- (101) face of alpha-cristobalite SiO₂ carrying 4.9 hydroxyls per square nanometre as single silanols, C atom (in C2H7NOSb; bonded to 3 H and N; C-N 1.47 Å) of the adsorbed product of the step O-Sb(NMe2)2* + H2O → O-Sb(NMe2)(OH)* + HNMe2 (earlier: Sb(NMe2)3 binds at O-H and loses NMe2 as HNMe2), coverage 0.61 × 10¹⁴ cm⁻²: r2SCAN on r2SCAN+rVV10 geometries (remark: the product may have lower forms; less sure, as electrons probably drifted into a level that the hole pulls down) Bader charge on C in the core-hole state, including the charge of the hole -0.79 e, change in adsorbate Bader electron population from the ground state to the core-hole state (overestimates electron transfer) 0.10
- HfO₂(001) (monoclinic, hydroxylated, bridging OH at 7.6 nm⁻²), C atom (in C7H11HfN; bonded to 3 H and N; one of 2 alike) of the adsorbed product of the step O-H* + O-Hf(C5H5)(NMe2)2* → (O)2Hf(C5H5)(NMe2)* + HNMe2 (earlier: HfCp(NMe2)3 binds at O-H and loses NMe2 as HNMe2), coverage 0.95 × 10¹⁴ cm⁻²: r2SCAN on r2SCAN+rVV10 geometries (remark: the product may have lower forms) ground-state q_Bader(C) 0.35 e, Bader charge on C in the core-hole state, including the charge of the hole -0.77 e, change in adsorbate Bader electron population from the ground state to the core-hole state (overestimates electron transfer) 0.16, initial-state ΔBE(C 1s) range across like atoms (max − min) 0.11 eV
- 4H-SiC [P63mc], Mg on Si's site next to a vacancy of C, 4H polytype, charge 0, on the C site with 4 Si at 1.88 to 1.90 Å and the Si site with 4 C at 1.88 to 1.89 Å, atom: C with 3 Si at 1.81 to 1.83 Å and 1 Mg at 2.08 Å, 2.1 Å from the defect: DFT (r2SCAN) (remark: the vacancy's electrons may be shared out unevenly) C Bader charge q (ground state) -2.74 e, C Bader charge variation ΔQ with respect to the perfect lattice -0.01 e